Computed values

amorphous Si$_{0.5}$K$_{0.3}$Na$_{0.2}$O$_{1.25}$; r2SCAN+rVV10 (remark: a learned potential made the glass); mass density: 2.389 g/cm^3; Young modulus: 42.2 GPa; avg. CN of cations: 4.97; average bond length d$_{avg}$: 2.260 angstrom; formation energy per atom: -2.71 eV atom⁻¹
amorphous Se$_{0.48}$Ge$_{0.3}$Te$_{0.22}$; r2SCAN+rVV10 (remark: a learned potential made the glass); mass density: 4.597 g/cm^3; Young modulus: 17.5 GPa; mean coordination: 2.62; average bond length d$_{avg}$: 2.464 angstrom; formation energy per atom: -0.118 eV atom⁻¹
amorphous Ta50Bi28La11Si11 oxide; r2SCAN+rVV10 (remark: a learned potential made the glass); mass density: 7.253 g/cm^3; Young modulus: 75.0 GPa; avg. CN of cations: 5.62; average bond length d$_{avg}$: 2.113 angstrom; formation energy per atom: -2.73 eV atom⁻¹
amorphous Bi$_{0.68}$Pb$_{0.32}$O$_{1.34}$; r2SCAN+rVV10 (remark: a learned potential made the glass); mass density: 8.053 g/cm^3; Young modulus: 31.0 GPa; avg. CN of cations: 4.47; average bond length d$_{avg}$: 2.271 angstrom; formation energy per atom: -1.23 eV atom⁻¹
amorphous Si61B39 oxynitride with 30% N; r2SCAN+rVV10 (remark: a learned potential made the glass); mass density: 2.296 g/cm^3; Young modulus: 86.4 GPa; avg. CN of cations: 3.59; average bond length d$_{avg}$: 1.578 angstrom; formation energy per atom: -2.18 eV atom⁻¹
amorphous Ga$_{0.3}$Ge$_{0.26}$Zn$_{0.24}$W$_{0.2}$O$_{1.81}$; r2SCAN+rVV10 (remark: a learned potential made the glass); mass density: 5.143 g/cm^3; Young modulus: 61.1 GPa; avg. CN of cations: 4.55; average bond length d$_{avg}$: 1.870 angstrom; formation energy per atom: -1.91 eV atom⁻¹
amorphous Ti50Te50 oxide; r2SCAN+rVV10 (remark: a learned potential made the glass); mass density: 4.739 g/cm^3; Young modulus: 63.9 GPa; avg. CN of cations: 4.71; average bond length d$_{avg}$: 1.932 angstrom; formation energy per atom: -2.19 eV atom⁻¹
amorphous Ti$_{0.64}$Y$_{0.36}$; r2SCAN (remark: a learned potential made the glass); mass density: 4.561 g/cm^3; mean coordination: 11.8; average bond length d$_{avg}$: 3.142 angstrom; formation energy per atom: 0.209 eV atom⁻¹
amorphous Zn63W20Ge17 oxide; r2SCAN+rVV10 (remark: a learned potential made the glass); mass density: 5.654 g/cm^3; Young modulus: 65.5 GPa; avg. CN of cations: 4.51; average bond length d$_{avg}$: 1.920 angstrom; formation energy per atom: -1.84 eV atom⁻¹
amorphous silicon boron oxynitride (B/(Si+B) = 0.05, N/(N+O) = 0.05); r2SCAN+rVV10 (remark: a learned potential made the glass); mass density: 2.266 g/cm^3; Young modulus: 74.5 GPa; avg. CN of cations: 3.94; average bond length d$_{avg}$: 1.619 angstrom; formation energy per atom: -2.82 eV atom⁻¹
amorphous Zn$_{0.45}$Ge$_{0.3}$W$_{0.14}$In$_{0.11}$O$_{1.64}$; r2SCAN+rVV10 (remark: a learned potential made the glass); mass density: 5.641 g/cm^3; Young modulus: 70.6 GPa; avg. CN of cations: 4.60; average bond length d$_{avg}$: 1.935 angstrom; formation energy per atom: -1.80 eV atom⁻¹
amorphous Se$_{0.35}$Te$_{0.34}$Ge$_{0.16}$P$_{0.15}$; r2SCAN+rVV10 (remark: a learned potential made the glass); mass density: 4.617 g/cm^3; Young modulus: 17.7 GPa; mean coordination: 2.52; average bond length d$_{avg}$: 2.482 angstrom; formation energy per atom: -0.0110 eV atom⁻¹
amorphous Zr$_{0.78}$Nb$_{0.17}$Al$_{0.05}$O$_{2.06}$; r2SCAN+rVV10 (remark: a learned potential made the glass); mass density: 5.246 g/cm^3; Young modulus: 134 GPa; avg. CN of cations: 6.30; average bond length d$_{avg}$: 2.096 angstrom; formation energy per atom: -3.48 eV atom⁻¹
amorphous W$_{0.58}$Al$_{0.17}$Fe$_{0.15}$Cu$_{0.1}$; r2SCAN (remark: a learned potential made the glass); mass density: 14.04 g/cm^3; mean coordination: 12.6; average bond length d$_{avg}$: 2.772 angstrom; formation energy per atom: 0.276 eV atom⁻¹
amorphous S$_{0.44}$Te$_{0.39}$Ge$_{0.11}$Si$_{0.06}$; r2SCAN+rVV10 (remark: a learned potential made the glass); mass density: 3.967 g/cm^3; Young modulus: 17.9 GPa; mean coordination: 2.41; average bond length d$_{avg}$: 2.410 angstrom; formation energy per atom: -0.148 eV atom⁻¹
amorphous Ta$_{0.5}$Ti$_{0.43}$Nb$_{0.07}$O$_{2.29}$; r2SCAN+rVV10 (remark: a learned potential made the glass); mass density: 6.019 g/cm^3; Young modulus: 97.3 GPa; avg. CN of cations: 5.56; average bond length d$_{avg}$: 1.941 angstrom; formation energy per atom: -3.12 eV atom⁻¹
amorphous lanthanum zirconium oxynitride (Zr/(La+Zr) = 0.5, N/(N+O) = 0.5); r2SCAN+rVV10 (remark: a learned potential made the glass); mass density: 5.772 g/cm^3; Young modulus: 91.0 GPa; avg. CN of cations: 5.70; average bond length d$_{avg}$: 2.326 angstrom; formation energy per atom: -2.61 eV atom⁻¹
amorphous Ta$_{0.31}$Ti$_{0.31}$Bi$_{0.17}$Te$_{0.21}$O$_{2.07}$; r2SCAN+rVV10 (remark: a learned potential made the glass); mass density: 6.426 g/cm^3; Young modulus: 77.1 GPa; avg. CN of cations: 5.30; average bond length d$_{avg}$: 2.030 angstrom; formation energy per atom: -2.48 eV atom⁻¹
amorphous Ni50W24Ir14B12; r2SCAN (remark: a learned potential made the glass); mass density: 14.14 g/cm^3; mean coordination: 11.9; average bond length d$_{avg}$: 2.545 angstrom; formation energy per atom: 0.0204 eV atom⁻¹
amorphous As$_{0.46}$Te$_{0.3}$Ge$_{0.24}$; r2SCAN+rVV10 (remark: a learned potential made the glass); mass density: 5.157 g/cm^3; Young modulus: 28.6 GPa; mean coordination: 2.94; average bond length d$_{avg}$: 2.558 angstrom; formation energy per atom: 0.0863 eV atom⁻¹
amorphous hafnium lanthanum lutetium oxynitride (La/(Hf+La+Lu) = 0.12, Lu/(Hf+La+Lu) = 0.1, N/(N+O) = 0.5); r2SCAN+rVV10 (remark: a learned potential made the glass); mass density: 9.417 g/cm^3; Young modulus: 142 GPa; avg. CN of cations: 5.85; average bond length d$_{avg}$: 2.200 angstrom; formation energy per atom: -2.69 eV atom⁻¹
amorphous aluminum silicon oxynitride (Si/(Al+Si) = 0.5, N/(N+O) = 0.47); r2SCAN+rVV10 (remark: a learned potential made the glass); mass density: 3.008 g/cm^3; Young modulus: 185 GPa; avg. CN of cations: 4.18; average bond length d$_{avg}$: 1.779 angstrom; formation energy per atom: -2.13 eV atom⁻¹
amorphous Se$_{0.5}$Sb$_{0.27}$Te$_{0.23}$; r2SCAN+rVV10 (remark: a learned potential made the glass); mass density: 5.324 g/cm^3; Young modulus: 19.6 GPa; average bond length d$_{avg}$: 2.681 angstrom; formation energy per atom: -0.0860 eV atom⁻¹
amorphous Zr$_{0.5}$Nb$_{0.4}$Bi$_{0.1}$O$_{2.15}$; r2SCAN+rVV10 (remark: a learned potential made the glass); mass density: 5.451 g/cm^3; Young modulus: 98.5 GPa; avg. CN of cations: 6.12; average bond length d$_{avg}$: 2.090 angstrom; formation energy per atom: -3.13 eV atom⁻¹